{"formula": "slab of Pca2_1 Hf0.5Zr0.5O2(001) in contact on both sides with the (001) surface of short-circuited copper electrodes", "case": "single-domain ordered-alloy film of 8 cation layers, abrupt interfaces, fcc-Cu coherently strained to the film, cubic fluorite as the polarization reference", "xc": "r²SCAN+rVV10", "remark": "this method missed its lab check; includes any change in the interface's bonding", "change in the interfacial barrier E_C − E_F on ferroelectric switching (P away from minus toward the electrode) [eV]": -0.08, "change in electron Schottky barrier height on polarization reversal, scaled to a thick film (P away from minus toward the electrode) [eV]": -0.07, "λ_eff of the electrode/film interface [angstrom]": -0.006}